According to PBEsol, the band of the bend of OH bonded to Si (one mode per cell) at the reacting site after the step O-H* + O-Si(nPr)Cl2* → (O)2Si(nPr)Cl* + HCl (earlier: Si(nPr)Cl3 binds at O-H and loses Cl as HCl) on amorphous SiO<sub>2</sub> with 4.1 OH/nm² (1.5 nm² surface cell) (remark: not checked against measurements; one small patch, and a learned potential made the glass; the product may have lower forms) has an infrared intensity (per cell, field normal to the surface) of 20 km/mol.
At the BEEF-vdW on rev-vdW-DF2 geometries level, an ordered monolayer of the silanetriol C6H8O3Si (O-H* + R-Si(OH)3 → O-Si(OH)2R* + H2O, R = phenyl) on ZrO<sub>2</sub>(-111) (monoclinic), hydroxylated, 4.5 bridging OH·nm⁻² (remark: this kind of calculation missed its lab check; the silanes aren't cross-linked; at one density or more, includes a rearrangement of the surface; at one density or more, protons moved, so the layer isn't quite the equation's product) shows a packing density with the lowest energy per molecule (out of 2.25 and 4.51) of 2.25 molecules/nm².
At the LAK on r2SCAN geometries level, an O atom (bonded to 3 Zn; 3.04 Å from the defect) at interstitial H (charge -1; as a hydroxyl; nearest metals Zn at 2.1 Å, Zn at 2.3 Å, Zn at 2.4 Å, In at 2.5 Å and In at 2.7 Å) in amorphous multicomponent oxide with In, Ga and Zn cations in a mole ratio of 2:1:3 (remark: such values missed their lab check; a learned potential made the glass; the structure isn't a minimum in HSE06; metals trap two of the electrons, and in HSE06 such forms are almost never as stable as charge +1; includes a lasting rearrangement of the glass) shows a quadrupole coupling C_Q of ¹⁷O of 4.44 MHz.
At the r2SCAN level, the Sn–Li complex (Sn<sub>Hf</sub>–Li<sub>i</sub>) in baddeleyite-type hafnium oxide (ground-state structure at each charge state q) (remark: not checked against measurements) shows a lowest principal value of the elastic dipole (positive if it expands the crystal) (charge +1, Fermi level at the valence band top) of -2.0 eV, a middle principal value of the elastic dipole (positive if it expands the crystal) (charge +1, Fermi level at the valence band top) of 5.4 eV and a highest principal value of the elastic dipole (positive if it expands the crystal) (charge +1, Fermi level at the valence band top) of 8.0 eV.
According to r2SCAN+rVV10, the reaction Si-O + HCl → Si-Cl + H-O of one molecule with one Si-O bond in La<sub>2</sub>Si<sub>2</sub>O<sub>7</sub> (amorphous) (single bond site chosen for a low-lying transition state (Si–O, 1.61 Å), Si attacked with 4 O bonded, O leaving with 1 Si and 2 La bonded at 99° and 109° to the bond, in the final (product) state) (remark: a learned potential made the glass; other bonds change too; the molecule falls apart with no barrier; the attacked bond doesn't fully break) has a distance from the attacked Si to the leaving O of 1.71 Å, a distance from the attacked Si to the molecule's Cl of 2.35 Å, a distance from the molecule's Cl to the transferred H of 2.51 Å and a distance from the leaving O to the transferred H of 1.00 Å.
According to HSE06, Ca on Ga's site next to Fe on Ga's site in wurtzite GaN in P63mc (charge 0, spin 2, about Cs symmetry, nucleus: Ga with 4 N at 1.92 to 1.96 Å, 3.25 Å from the atom with the most spin, mean of 2 alike) (remark: the isotropic part lacks core polarization) has a principal ⁶⁹Ga hyperfine value (smallest in size) of 15.3 MHz, a principal ⁶⁹Ga hyperfine value (middle in size) of 15.8 MHz and a principal ⁶⁹Ga hyperfine value (largest in size) of 22.0 MHz.
According to DD-PBE0 + transition-state theory with r2SCAN prefactors, H_i in a-In-Sn-Zn-O (In:Sn:Zn = 1:1:1) (structure 2, 150 atoms per cell) (remark: a learned potential made the glass; the activation energy is too high, to judge by measurements on In-Ga-Zn oxides) has an activation energy of the defect's diffusivity (charge +1, 100 to 400 °C) of 1.30 eV and a log10 of the diffusivity's Arrhenius prefactor in cm²/s (charge +1, 100 to 400 °C) of -2.6.
According to PBEsol on r2SCAN geometries, the recoil ejection of Cl from the surface of initially clean Cu(110) surface with Cl at a coverage of 5.6 × 10¹⁴ cm⁻² (PKA: outermost Cl with 2 Cl–Cu bonds to the surface, direction: outward normal, cell: 0.72 nm², temperature: 0 K) (remark: the same calculation in r2SCAN missed its lab check on differences between elements' cohesive energies) has a frozen-atom removal energy (to take neutral Cl far away with every atom frozen) of 3.85 eV.